Computed values

## slab model of the tetragonal Hf<sub>0.5</sub>Zr<sub>0.5</sub>O<sub>2</sub> (100) surface (P42/nmc, free-standing, 8 cation layers), 3 HCl adsorbed on each side of the slab per 37 Å² cell, Hf and Zr on alternating planes, indexed to a 3.6 × 3.6 × 5.2 Å bulk cell
one-shot HSE06 on r2SCAN+rVV10 orbitals and geometries results
remark: not checked against measurements; some molecules are loosely bound and turn easily; sensitive to the arrangement of H; the k-mesh can miss a band edge
ionisation energy (mean of both faces): 8.49 eV
electron affinity (mean of both faces): 3.27 eV
computed band gap (counting any surface states): 5.21 eV